Calculated properties

Formula, Symmetry, Functional, ΔH_f [eV atom⁻¹]
Pb2CdSnSe4, R-3m, BEEF-vdW, -0.53